Computed values

α-quartz silica, V_{Si}-F_{O} pair, charge -2, spin 1/2, about C1 symmetry, nucleus: O with 1 Si at 1.58 Å, 2.29 Å from the atom with the most spin
functional: DFT-HSE06
remark: HSE06, which gave the structure, may spread the hole too far
isotropic ¹⁷O hyperfine coupling a: -121 MHz
axial ¹⁷O hyperfine coupling b (A∥ = a + 2b): -49.3 MHz
quadrupole coupling eQVzz/h of ¹⁷O: -5.73 MHz
field-gradient asymmetry η: 0.72
net spin on the atom (in its Voronoi cell): 0.316 electrons
net s spin on the atom (in its PAW sphere): 0.017 electrons